DFT results

Within r²SCAN, ZrGe2 (space group Fddd) is found to have a theoretical density of 7.23 g/cm^3, an E_compound − E_competing phases of 91 meV/atom, a cohesive energy of 5.01 eV/atom and a DOS at EF of 0.32 per eV per atom.

Within r²SCAN, Cd2OsO6 (space group P42/mnm) is found to have a theoretical density of 7.22 g/cm^3, an E_compound − E_competing phases of 80 meV/atom and a cohesive energy of 4.08 eV/atom.

Al3GaTe4 (space group P3m1) was studied in r²SCAN+rVV10, where its theoretical density equals 4.43 g/cm^3, its E_compound − E_competing phases equals 4 meV/atom and its cohesive energy equals 3.47 eV/atom.

Within r²SCAN, Co3Ge2S2 (space group R-3m) is found to have a theoretical density of 6.75 g/cm^3, an E_compound − E_competing phases of 170 meV/atom, a cohesive energy of 4.13 eV/atom and a DOS at EF of 0.26 per eV per atom.

Ti4MgC2N3 (space group P63/mmc) was studied in r²SCAN, where its theoretical density equals 4.68 g/cm^3, its E_compound − E_competing phases equals 76 meV/atom and its DOS at EF equals 0.24 per eV per atom.

ScCoP (space group Pnma) was studied in r²SCAN, where its theoretical density equals 5.46 g/cm^3, its E_compound − E_competing phases equals -21 meV/atom, its cohesive energy equals 5.20 eV/atom and its DOS at EF equals 0.30 per eV per atom.

Nb18Li17CsO36 (space group P-3) was studied in r²SCAN, where its theoretical density equals 5.62 g/cm^3, its E_compound − E_competing phases equals 24 meV/atom and its cohesive energy equals 5.98 eV/atom.

Within r²SCAN+rVV10, Na4Mg2Sn6B9N9Se16 (space group P3m1) is found to have a theoretical density of 4.41 g/cm^3, an E_compound − E_competing phases of 43 meV/atom and a cohesive energy of 4.74 eV/atom.

Within r²SCAN+rVV10, TiK2O3 (space group Cmcm) is found to have a theoretical density of 3.10 g/cm^3, an E_compound − E_competing phases of -60 meV/atom and a cohesive energy of 5.25 eV/atom. Measurements on TiK2O3 (Cmcm) find a density of 3.1 g/cm³.

AlScBeZnO5 (space group Pc) was studied in r²SCAN, where its theoretical density equals 4.20 g/cm^3, its E_compound − E_competing phases equals 109 meV/atom and its cohesive energy equals 5.94 eV/atom.

Within r²SCAN, MoTe (space group P63/m) (spin polarisation off) is found to have a theoretical density of 4.24 g/cm^3 and a cohesive energy of 4.21 eV/atom.

ScMgCu4 (space group F-43m) was studied in r²SCAN, where its theoretical density equals 6.26 g/cm^3, its E_compound − E_competing phases equals -27 meV/atom, its cohesive energy equals 3.78 eV/atom and its DOS at EF equals 0.45 per eV per atom.

BeZn11Cd11CaO24 (space group P1) was studied in B3LYP, where its theoretical density equals 5.77 g/cm^3.

Within r²SCANh, Sn5Zn6GdSb2As9S (space group P1) is found to have a theoretical density of 5.48 g/cm^3 and an E_compound − E_competing phases of 101 meV/atom.

YBi6Te5 (space group P-3m1) was studied in r²SCAN+D4, where its theoretical density equals 7.83 g/cm^3, its E_compound − E_competing phases equals 36 meV/atom and its DOS at EF equals 0.24 per eV per atom.

Th2O2Se (space group P-3m1) was studied in r²SCAN, where its theoretical density equals 9.87 g/cm^3, its E_compound − E_competing phases equals 30 meV/atom and its cohesive energy equals 7.20 eV/atom.

Within r²SCAN, orthorhombic RhSi is found to have a theoretical density of 7.96 g/cm^3, an E_compound − E_competing phases of -49 meV/atom, a cohesive energy of 5.89 eV/atom and a DOS at EF of 0.27 per eV per atom. When it is measured, the density is 8.071 g/cm³ (MnP type, X-ray density).

Within r²SCAN, SnInTi2C (space group P3m1) is found to have a theoretical density of 6.63 g/cm^3, an E_compound − E_competing phases of 164 meV/atom, a cohesive energy of 5.00 eV/atom and a DOS at EF of 0.54 per eV per atom.

Within r²SCAN, SnCu2Cs2O4 (space group C2/c) is found to have a theoretical density of 4.49 g/cm^3, an E_compound − E_competing phases of 56 meV/atom and a cohesive energy of 3.94 eV/atom.

LiLu15Ti7MoO40 (space group P1) was studied in r²SCAN, where its theoretical density equals 6.92 g/cm^3, its E_compound − E_competing phases equals 93 meV/atom and its cohesive energy equals 6.91 eV/atom.

Rh9Ca2Li3As7 (space group P-6) was studied in r²SCAN+rVV10, where its theoretical density equals 7.79 g/cm^3, its E_compound − E_competing phases equals 12 meV/atom, its cohesive energy equals 4.73 eV/atom and its DOS at EF equals 0.46 per eV per atom.

PtNi3Si4 (space group P21/m) was studied in r²SCAN, where its theoretical density equals 7.89 g/cm^3, its E_compound − E_competing phases equals 6 meV/atom, its cohesive energy equals 5.32 eV/atom and its DOS at EF equals 0.27 per eV per atom.

Within LDA, Co2Zn2B (space group C2/m) is found to have a theoretical density of 8.45 g/cm^3, an E_compound − E_competing phases of 66 meV/atom and a DOS at EF of 0.71 per eV per atom.

InAlN2 (space group Pmc21) was studied in r²SCAN+rVV10, where its theoretical density equals 5.55 g/cm^3, its E_compound − E_competing phases equals 36 meV/atom and its cohesive energy equals 4.87 eV/atom.